DFT results

La4GeBiTe2 (P2/m), substitutional Mo on the Bi site (MoBi), sublattice concentration 1/4
functional: r²SCAN
lattice constant a: 8.012 Å
lattice constant b: 4.557 Å
lattice constant c: 7.903 Å
mean distance from the doped site to its 6 nearest neighbours: 2.928 Å
change in volume per atom: -0.888 %

Mg3Zn18S9P2Te10 (Cm), dopants far apart
functional: r²SCAN
lattice constant a: 18.12 Å
lattice constant b: 11.91 Å
lattice constant c: 10.12 Å
shortest distance between the two P atoms: 6.975 Å

gamma-GaSe, substitutional Ru on the Ga site (RuGa) (site 2 of 2), sublattice concentration 1/14
functional: r2SCAN+D3(BJ)
lattice constant a: 3.762 Å
lattice constant c: 23.89 Å
mean distance from the doped site to its 4 nearest neighbours: 2.397 Å
change in volume per atom: -0.508 %

Zr6ZnN (P-1), substitutional Bi on the Zr site (BiZr) (13-fold site), sublattice concentration 1/18
functional: r²SCAN
lattice constant a: 5.102 Å
lattice constant b: 5.906 Å
lattice constant c: 5.893 Å
mean distance from the doped site to its nearest neighbour: 2.878 Å
change in volume per atom: 1.527 %

FePtPdNi5 (P4/mmm)
functional: GGA-PBEsol
lattice constant a: 3.671 Å
lattice constant c: 6.955 Å

Li2BaSiTe4 (I-42m)
functional: HSE
lattice constant a: 7.525 Å
lattice constant c: 8.929 Å
density: 4.531 g/cm³
mean distance to the nearest neighbour: 2.725 Å
shortest distance between two atoms: 2.508 Å

ordered YSc1.5In0.5N3 (Pm), substitutional Ga on the Sc site (GaSc) (site 1 of 3), sublattice concentration 1/6
functional: r²SCAN
lattice constant a: 4.730 Å
lattice constant b: 4.654 Å
lattice constant c: 7.303 Å
mean distance from the doped site to its 6 nearest neighbours: 2.344 Å
change in volume per atom: -0.485 %

Mo3VS6Se2 (P3m1)
functional: r2SCAN+D3(BJ)
lattice constant a: 3.203 Å
lattice constant c: 24.81 Å

Ta3Si2 (P4/mbm), substitutional Ni on the Si site (NiSi), sublattice concentration 1/12
functional: r²SCAN
lattice constant a: 6.679 Å
lattice constant c: 3.484 Å
mean distance from the doped site to its 9 nearest neighbours: 2.599 Å
change in volume per atom: -0.490 %

ZrAuGe2 (P4/mmm)
functional: r²SCAN
lattice constant a: 4.339 Å
lattice constant c: 3.797 Å

Ti3Zn3N (Fd-3m), substitutional Mn on the Ti site (MnTi), sublattice concentration 1/12
functional: r²SCAN
lattice constant a: 11.38 Å
mean distance from the doped site to its 2 nearest neighbours: 2.064 Å
change in volume per atom: -0.591 %

LiBaBi (P63/mmc), substitutional Sn on the Bi site (SnBi), sublattice concentration 1/8
functional: r²SCAN
lattice constant a: 5.021 Å
lattice constant c: 9.235 Å
change in volume per atom: -0.057 %

VSnS2Se2 (Pm)
functional: r2SCAN+D3(BJ)
lattice constant a: 5.853 Å
lattice constant b: 3.537 Å
lattice constant c: 6.389 Å
density: 4.918 g/cm³
mean distance to the nearest neighbour: 2.462 Å
β of the conventional cell: 90.28 °

SrCuInS3 (Cmcm), substitutional As on the S site (AsS) (6-fold site), sublattice concentration 1/18
functional: r²SCAN
lattice constant a: 3.890 Å
lattice constant b: 12.87 Å
lattice constant c: 10.11 Å
mean distance from the doped site to its 2 nearest neighbours: 2.415 Å
change in volume per atom: 1.123 %

TiPd2 (I4/mmm), Sn substituting for Ti, 1 in 9
functional: r²SCAN
lattice constant a: 3.254 Å
lattice constant c: 8.713 Å
mean distance from the doped site to its 14 nearest neighbours: 2.926 Å
change in volume per atom: 1.004 %

SrIr2P2 (P32), substitutional Fe on the Ir site (FeIr) (site 1 of 2), sublattice concentration 1/18
functional: r²SCAN
lattice constant a: 6.733 Å
lattice constant c: 7.072 Å
mean distance from the doped site to its 4 nearest neighbours: 2.310 Å
change in volume per atom: -0.459 %

MoAs2 (Cmc21)
functional: r²SCAN
lattice constant a: 3.275 Å
lattice constant b: 11.76 Å
lattice constant c: 5.321 Å

Ba2Au4AgZn3 (C222), Al substituting for Zn (4-fold site), 1 in 9
functional: GGA-PBEsol
lattice constant a: 6.545 Å
lattice constant b: 6.629 Å
lattice constant c: 10.32 Å
mean distance from the doped site to its 4 nearest neighbours: 2.649 Å
change in volume per atom: 0.067 %

CrRu3 (Pmmn)
functional: r²SCAN
lattice constant a: 4.203 Å
lattice constant b: 5.352 Å
lattice constant c: 4.633 Å
density: 11.32 g/cm³
mean distance to the nearest neighbour: 2.590 Å
shortest distance between two atoms: 2.576 Å

TaW2SnS8, substitutional P on the S site (PS) (next to 3 W) in a sheet, sublattice concentration 1/32
functional: r²SCAN
lattice constant a: 3.316 Å
lattice constant b: 11.68 Å
height between the outermost atoms: 3.148 Å
mean distance from the doped site to its 3 nearest neighbours: 2.410 Å
change in area per atom: 0.117 %

Pb2TiNbO6 (P4/mmm), Sb substituting for Pb, 1 in 8
functional: r²SCAN
lattice constant a: 4.020 Å
lattice constant c: 7.999 Å
mean distance from the doped site to its 12 nearest neighbours: 2.788 Å
change in volume per atom: 0.927 %

SnGeSi (I-4m2)
functional: r²SCAN
lattice constant a: 4.164 Å
lattice constant c: 17.72 Å

Mn3Al4 (I4/mmm)
functional: r²SCAN
remark: doubtful: the cells may be in different spin or electronic states, so their differences needn't come from the stated change
lattice constant a: 3.154 Å
lattice constant c: 20.34 Å

MgSc3Au2 (P4/mmm)
functional: r²SCAN
lattice constant a: 3.440 Å
lattice constant c: 10.45 Å
density: 7.432 g/cm³
mean distance to the nearest neighbour: 2.932 Å
shortest distance between two atoms: 2.870 Å